Task: estimate the r²SCAN+rVV10 on r²SCAN geometries result for the recoil ejection of Cl from the surface of (100)-oriented Si slab with a 2×1 reconstruction and every dimer atom singly terminated by Cl (kick 50° from the outward normal at a random open azimuth to the Cl atom, which has 1 Cl-Si bond to the surface and is outermost, 1.18 nm² cell at 0 K) (remark: the same calculation in r2SCAN missed its lab check on differences between elements' cohesive energies).
Answer: energy required to fully detach neutral Cl without re-optimisation of any atomic positions 4.19 eV

Task: estimate the r²SCAN+rVV10 on r²SCAN geometries result for the recoil ejection of NH2 from the surface of rearranged amorphous Si3N4 with NH2 and NH groups (NH2 with 1 N-Si bond to the surface given a translational kick straight out along the normal, its N starting 0.75 Å under the highest atom, in a 1.16 nm² cell at 0 K) (remark: not checked against measurements; a learned potential made the glass).
Answer: energy required to fully detach neutral NH2 without re-optimisation of either fragment 5.05 eV

Q: What does PBEsol on r²SCAN geometries give for the recoil ejection of O from the surface of α-cristobalite SiO2(101) with 4.9 Si-CH3 per nm² (kick along the outward normal to the O atom, which has 2 O-Si bonds to the surface and lies 2.45 Å below the highest atom, 1.63 nm² cell at 0 K) (remark: not checked against measurements)?
A: The energy required to fully detach neutral O without re-optimisation of any atomic positions is 9.70 eV.

Task: estimate the DFT (r2SCAN) result for the recoil ejection of Cl from the surface of Si0.5Ge0.5(100)-(2×1), with one Cl on each dimer atom (kick 25° from the outward normal at a random open azimuth to the Cl atom, which has 1 Cl-Ge bond to the surface and is outermost, 1.22 nm² cell at 0 K) (remark: not checked against measurements).
Answer: energy required to fully detach neutral Cl without re-optimisation of any atomic positions 3.55 eV

Q: What does r²SCAN+rVV10 on r²SCAN geometries give for the recoil ejection of S from the surface of monolayer of MoS2, with one top S in 16 missing (kick along the outward normal to the S atom, which has 3 S-Mo bonds to the surface and is outermost, 1.40 nm² cell at 0 K) (remark: not checked against measurements)?
A: The energy required to fully detach neutral S without re-optimisation of any atomic positions is 6.30 eV.

Task: estimate the RPBE on r²SCAN geometries result for the recoil ejection of O from the surface of (100)-oriented TiN with 1.4 × 10¹⁴ oxygen atoms/cm² added to its bare surface (outermost O coordinated to 1 Ti of the surface, kicked straight out along the normal, lateral cell area 0.71 nm², 0 K) (remark: not checked against measurements; may be of another electronic state than r2SCAN's).
Answer: energy required to fully detach neutral O without re-optimisation of any atomic positions 7.38 eV

Task: estimate the PBEsol on r²SCAN geometries result for the recoil ejection of Br from the surface of (111) surface of copper, initially bare, with 1.5 bromine atoms added per square nanometer (0.66 nm² slab at 0 K, outermost Br launched along the outward normal, 3 bonds to substrate Cu) (remark: the same calculation in r2SCAN missed its lab check on differences between elements' cohesive energies).
Answer: energy required to fully detach neutral Br without re-optimisation of any atomic positions 3.38 eV

Q: What does RPBE on r²SCAN geometries give for the recoil ejection of AlF from the surface of fluorinated α-Al2O3(0001), with 15.3 bridging F per nm² (kick along the outward normal to the group AlF as a whole with ligands that it shared with its neighbours, which has 3 Al-O, 2 Al-F and 1 F-Al bonds to the surface and whose Al lies 0.84 Å below the highest atom, 1.37 nm² cell at 0 K) (remark: not checked against measurements)?
A: The energy required to fully detach neutral AlF without re-optimisation of either fragment is 11.33 eV.